fluorinated rutile-phase SnO2(110) carrying 4.7 on-top F and 4.7 bridging F per nm², etch step *SnF2 + *O + HF(g) + HF(g) → *SnF2-F + *O-H + HF(g) (HF splitting its H-F bond over SnF2 and O, with a second HF as the proton's relay), before the step the site Sn has bonds of 2.02, 2.02, 2.03 and 2.03 (to O) and 2.08 and 2.08 Å (to F), 1.29 nm² slab cell; r²SCAN+rVV10 (remark: sensitive to the slab's thickness); zero-point correction to the activation barrier (from the adsorbed state) -0.07 eV; zero-point correction to the transition-state energy (relative to the separated reactants) 0.08 eV; zero-point correction to the co-adsorption energy of both molecules before reaction 0.16 eV; zero-point correction to the reaction energy (from the separated reactants to the separated products) 0.13 eV
bare W(110), surface W atom (bonded to 10 W, and to Nb and Cl of the adsorbate; level with the adsorbate-free surface's top heavy atom; one of 4 alike) beside reacted NbCl5 (split into Cl2Nb (on W) and 3 × Cl (on W)), coverage 0.88 per nm²; r²SCAN+rVV10 (remark: other products may be lower); shortest bond length W-W 2.67 Å; longest bond length W-W 3.21 Å; bond length W-Nb (to the adsorbate) 2.62 Å; bond length W-Cl (to the adsorbate) 2.71 Å